Compound  Space group  System  Functional  Result
orthorhombic Mg2ZnS2Se(110) surface  #36  film 18.0 angstroms in thickness  vdW-DF-cx  ionization potential 6.4 eV
Ca2PtPdSn4  Amm2  neutral Pd vacancy, 32-atom cell, from the pure elements  PET-OMAD-S (machine-learned potential)  formation energy 1.9 eV
cubic MnTiF6(001) surface  #225  film 4.0 angstroms in thickness  r2SCAN  electron affinity 5.1 eV
orthorhombic La3Cu4P4  #71  -  PBEsol  density of states within about 0.4 eV of the Fermi level 0.379 states/eV per atom
trigonal W2Mo2S5Te3  #156  Ta at the W position (next to 6 S), sublattice concentration 1/6  LDA  calculated gap between filled and empty levels 0.000 eV
tetragonal Ta2WSi2  #127  -  MACE-MPA-0 (machine-learned potential)  lowest optical phonon at the zone centre (negative if imaginary) 90.39 cm⁻¹
hexagonal Zr6PdTe2(10-10) surface  #189  film 6.7 angstroms in thickness  HISS  work function 3.8 eV
rhombohedral Sc3Ge2  #148  neutral missing Sc atom (13-fold site), 30 atoms per supercell  HSE06  density of states within about 0.4 eV of the Fermi level 0.371 states/eV per atom